Simulation summary

At the HSE06 hybrid DFT level, a neutral Ca vacancy (next to 6 Au, 4 Ca and 6 Si) in Ca4Au5Si3 in Cm (36-atom cell, from the pure elements) (remark: doubtful: it includes the strain energy of another functional's geometry) shows an E$_f$ of 2.76 eV.
According to HSE06 hybrid DFT, a neutral Mg vacancy defect (Vac$_{Mg}$) in Mg-Rh-Cu compound MgRhCu$_2$ in P4/mmm (32-atom cell, from the pure elements) (remark: doubtful: it includes the strain energy of another functional's geometry) has an E$_f$ of 2.88 eV.
According to SevenNet-l3i5 (machine-learned potential), a neutral Zn vacancy defect (Vac$_{Zn}$) (site 6 of 8) in Zn$_2$SeTe in P3m1 (48-atom cell, from the pure elements) has an E$_f$ of 1.64 eV.
At the MACE-MPA-0 (machine-learned potential) level, a neutral Ga vacancy defect (Vac$_{Ga}$) (site 1 of 3) in strontium zinc gallium silicide Sr$_2$Zn$_3$Ga$_4$Si in P$\bar{4}$m2 (30-atom cell, from the pure elements) shows an E$_f$ of 1.08 eV.
At the AM05 level, a neutral Pd vacancy in a sheet of PdSeO3 (40-atom cell, from the pure elements) (remark: doubtful: it includes the strain energy of another functional's geometry) shows an E$_f$ of 1.68 eV.
At the r2SCAN+SOC level, a neutral Cl vacancy defect (Vac$_{Cl}$) (site 2 of 3) in lanthanum indium chloride La$_4$InCl$_5$ in C2/m (30-atom cell, from the pure elements) (remark: doubtful: it includes the strain energy of another functional's geometry) shows an E$_f$ of 4.55 eV.
At the PET-OMat-S (machine-learned potential) level, a neutral Sb vacancy defect (Vac$_{Sb}$) (site 1 of 3) in calcium magnesium palladium antimonide Ca$_2$MgPd$_3$Sb$_4$ in P$\bar{4}$m2 (30-atom cell, from the pure elements) shows an E$_f$ of 0.74 eV.
At the DFT (PBEsol) level, a neutral Pt vacancy defect (Vac$_{Pt}$) (site 1 of 4) in Ta-Pt-Ag compound Ta$_2$Pt$_9$Ag in P4/mmm (24-atom cell, from the pure elements) shows an E$_f$ of 1.58 eV.
At the HSE06 hybrid DFT level, a neutral Al-on-Ag antisite (site 3 of 4) in Ag4Al7 in P1 (33-atom cell, Al-rich) (remark: doubtful: it includes the strain energy of another functional's geometry) shows an E$_f$ of 0.13 eV.
At the PET-MAD-S 1.6 (machine-learned potential) level, a neutral Rh vacancy defect (Vac$_{Rh}$) (next to 4 Ga and 4 Sc) in Sc-Rh-Ga compound ScRh$_4$Ga$_3$ in Pmmm (32-atom cell, from the pure elements) shows an E$_f$ of 1.52 eV.
According to HSE06+D3(BJ), a neutral Se-on-S antisite (Se$_{S}$) (site 2 of 2) in TiSn$_3$S$_2$Se$_6$ in P3m1 (36-atom cell, from the pure elements) (remark: doubtful: it includes the strain energy of another functional's geometry) has an E$_f$ of 0.14 eV.
According to HSE06 hybrid DFT, a neutral S-on-Pb antisite (S$_{Pb}$) (site 3 of 3) in lead cadmium sulfide PbCdS$_2$ in P1 (24-atom cell, from the pure elements) (remark: doubtful: it includes the strain energy of another functional's geometry) has an E$_f$ of 2.00 eV.
At the DFT (PBEsol) level, a neutral interstitial H atom (H$_{i}$) in lithium calcium hafnium fluoride Li$_2$CaHfF$_8$ in I$\bar{4}$ (24-atom cell, from the pure elements) shows an E$_f$ of 2.69 eV.
According to r2SCAN meta-GGA, a neutral interstitial H atom (H$_{i}$) in Pb$_7$Se$_3$Te$_4$ in Cm (42-atom cell, from the pure elements) has an E$_f$ of 1.80 eV.
According to PET-OMat-S (machine-learned potential), a neutral S vacancy defect (Vac$_{S}$) in NiPS in Pca2$_1$ (24-atom cell, from the pure elements) has an E$_f$ of 1.58 eV.
At the r2SCAN+SOC level, a neutral Ga-on-Al antisite in ZrGa2Al in I-4m2 (36-atom cell, from the pure elements) shows an E$_f$ of 0.08 eV.
According to r2SCAN meta-GGA, a neutral Ca vacancy defect (Vac$_{Ca}$) in Ca-Cu-Zn compound CaCu$_2$Zn$_3$ in P6/mmm (36-atom cell, from the pure elements) has an E$_f$ of 2.83 eV.
According to DFT (PBEsol), a neutral Si-on-Sn antisite (site 2 of 2) in SnSiGe2 in Pmc21 (32-atom cell, from the pure elements) has an E$_f$ of -0.14 eV.
According to HSE06 hybrid DFT, a neutral Si vacancy defect (Vac$_{Si}$) in platinum gallium silicide Pt$_2$GaSi in P2$_1$/m (32-atom cell, from the pure elements) (remark: doubtful: it includes the strain energy of another functional's geometry) has an E$_f$ of 2.71 eV.
At the MACE-MPA-0 (machine-learned potential) level, a neutral Sc vacancy defect (Vac$_{Sc}$) in Sc-Ti-Ru compound ScTi$_2$Ru$_3$ in P4/mmm (54-atom cell, from the pure elements) shows an E$_f$ of 3.68 eV.
According to DFT-LDA, a neutral Rh vacancy defect (Vac$_{Rh}$) in Y-Rh-Au compound Y$_5$Rh$_2$Au in Fmmm (32-atom cell, from the pure elements) (remark: doubtful: it includes the strain energy of another functional's geometry) has an E$_f$ of 2.55 eV.
According to r2SCAN+D3(BJ), a neutral Mg vacancy defect (Vac$_{Mg}$) (12-fold site) in Mg-Zn-In compound Mg$_6$ZnIn$_2$ in P$\bar{6}$2m (27-atom cell, from the pure elements) has an E$_f$ of 1.03 eV.
At the HSE06 hybrid DFT level, a neutral Sb vacancy defect (Vac$_{Sb}$) (3-fold site) in Sb$_4$O$_5$Br$_2$ in P2$_1$/c (44-atom cell, from the pure elements) (remark: doubtful: it includes the strain energy of another functional's geometry) shows an E$_f$ of 4.36 eV.
According to r2SCAN meta-GGA, a neutral Mo vacancy defect (Vac$_{Mo}$) in Sc-Mo-Ga compound Sc$_2$MoGa$_5$ in I4mm (32-atom cell, from the pure elements) has an E$_f$ of 0.90 eV.